MgTi3V5O16 (space group P1)
functional: r2SCAN+U
μ_0M_s: 0.21 T

monoclinic Sr<sub>3</sub>RhPd (space group P2<sub>1</sub>/c, #14)
functional: r²SCAN
μ_0M_s: 0.010 T
spin polarization of the density of states at the Fermi level: -11 %

cubic TlCu<sub>6</sub>O<sub>8</sub>I (space group Fm-3m, #225)
functional: r²SCAN
μ_0M_s: 0.24 T
spin polarization of the density of states at the Fermi level: 81 %

V2CoIr2CuAl2 (space group P-4m2)
functional: r²SCAN
μ_0M_s: 0.26 T
spin polarization of the density of states at the Fermi level: -37 %

C14H11EuN2O11 (space group P-1)
functional: r2SCAN+rVV10
μ_0M_s: 0.18 T

rhombohedral Zr<sub>2</sub>TaFe<sub>8</sub>Al (space group R3m, #160)
functional: r²SCAN
μ_0M_s: 1.07 T
spin polarization of the density of states at the Fermi level: -3 %

tetragonal Zr<sub>5</sub>CoZn<sub>4</sub> (space group P4/mmm, #123)
functional: r²SCAN
μ_0M_s: 0.094 T
spin polarization of the density of states at the Fermi level: 25 %

Ag8VS6 (space group Pmn21)
functional: r²SCAN
μ_0M_s: 0.039 T
spin polarization of the density of states at the Fermi level: 100 %